PbZrO3(100) [Pbam] grown on As2S3(010) [P21/c] was studied in r2SCAN+rVV10, where its work of separation per unit area equals 0.48 J/m2, its minimum interfacial distance equals 1.81 Å and its interface dipole potential equals -0.98 eV.

Within r2SCAN+rVV10, NbTe2(10-1) [C2/m] grown on BaI2(101) [Pnma] (remark: this method failed a lab check: work of separation) is found to have a work of separation per unit area of 0.27 J/m2.

Within a dielectric-dependent hybrid + SOC, the β-Ga2O3/β-(AlxGa1−x)2O3 (x = 0.125) heterojunction (substrate: β-Al0.5Ga1.5O3(010)) is found to have a CBO (second layer relative to the first layer) of 0.242 eV, a calculated bandgap of the first layer of 5.159 eV and a calculated bandgap of the second layer of 5.378 eV.

Within r2SCAN with HSE06 band edges, largely disordered Lu3Nb on amorphous Al2O3 with 7 O/nm² between them (remark: a learned potential made the glass; doubtful) is found to have a hole injection barrier of 5.31 eV.